Simulation summary

According to TASK, a Si dangling bond (backed by two Si and one O) near the interface of SiO2 on Si(001) under 1.5% biaxial compression (0.8 Å from interface 2 on the Si side) (remark: one site in one model; the same calculation in HSE06 failed its lab check) has a +1/0 trap level above the silicon valence band edge of 0.24 eV.